Simulation summary

At the PBEsol ΔSCF on r2SCAN+rVV10 geometries level, a C atom (bonded to 2 C and S) of intact adsorbed PhSH on amorphous SiO2 after drying, with 1.4 free OH/nm² and exposed, strained Si centers (coverage 0.69 per nm²) (remark: not checked against measurements; one small patch, and a learned potential made the glass; the surface is metastable, as it has a lower form) shows a core-level C 1s binding-energy shift (relative to C bonded to 2 C and S in gaseous PhSH) of 0.52 eV.